First-principles data

r²SCAN+rVV10 predicts that wurtzite AlN with 16.7% Ca and 16.7% Si on the cation sublattice ((0001) epitaxial film, -1% biaxial strain, alloy modeled by one Al32Ca8Si8N48 SQS, polarization reversal of 48 formula units along the lowest path found without constraints) (remark: not checked against measurements) has a polarization reversal barrier of 70.9 meV per formula unit.

DFT-LDA predicts that wurtzite-structure ZnO with 41.7% of its cation sites occupied by Ca (zero pressure, single Zn28Ca20O48 SQS realization, lowest switching path found with all atoms free to move independently, 48 f.u.) (remark: not checked against measurements) has a polarization reversal barrier of 18.7 meV per formula unit.

DFT-LDA predicts that polar orthorhombic (Pca21) ZrO2 with Al on 6.25% of the cation sites and Ta on 6.25% of the cation sites ((001) epitaxial film, biaxial strain of 0%, alloy modelled by one Zr28Al2Ta2O64 SQS, spatially uniform switching where the spacer layers turn polar and the polar layers turn into spacers) (remark: not checked against measurements) has a polarization reversal barrier of 39.5 meV per formula unit, a ΔE(reversed − initial), same dopant site occupancy of 8.7 meV per formula unit and a switched charge density along c divided by two (P_s) of 50.9 μC/cm2.

DFT (r2SCAN) predicts that wurtzite-structure ZnO with 25% of its cation sites occupied by Be ((0001) film, 0% biaxial strain, Zn36Be12O48 SQS cell, homogeneous polarization switching via the h-BN-like structure) (remark: not checked against measurements) has a polarization reversal barrier of 224.1 meV per formula unit, a ΔE(reversed − initial), same dopant site occupancy of -3.0 meV per formula unit and a switched charge density along c divided by two (P_s) of 92.0 μC/cm2.

HSE06 on r²SCAN+rVV10 geometries predicts that Pca2₁ ZrO2 with 6.25% Nd on cation sites, compensated by vacancies on 1.56% of O sites (ε = 0% (biaxial), (001) film, Zr30Nd2O63 SQS supercell, uniform P reversal along the tetragonal-mediated path) (remark: not checked against measurements) has a polarization reversal barrier of 37.4 meV per formula unit.

DFT-LDA gives wurtzite GaN with 4.17% Mg and 2.08% Ta on the cation sublattice (zero pressure, single Ga45Mg2TaN48 SQS realization, lowest switching path found with all atoms free to move independently, 48 f.u.) (remark: not checked against measurements) a polarization reversal barrier of 115.1 meV per formula unit.

HSE06 on r²SCAN+rVV10 geometries gives wurtzite Al0.67Sc0.33N with Hf on 8.33% of the cation sites and C on 8.33% of the anion sites (no applied stress, one quasirandom Al28Sc16Hf4C4N44 supercell, single-domain homogeneous reversal by way of the h-BN-type structure) (remark: not checked against measurements) a polarization reversal barrier of 69.6 meV per formula unit.

DFT (PBEsol) predicts that Pca2₁ Hf0.5Zr0.5O2 with 3.12% Be on cation sites, compensated by vacancies on 1.56% of O sites (ε = +2% (biaxial), (111) film, Zr16Hf15BeO63 SQS supercell, uniform P reversal, oxygen moving across the cation planes via a Pbcm structure) (remark: not checked against measurements) has a polarization reversal barrier of 157.8 meV per formula unit, a ΔE(reversed − initial), same dopant site occupancy of 2.3 meV per formula unit and a switched charge density along c divided by two (P_s) of 74.9 μC/cm2.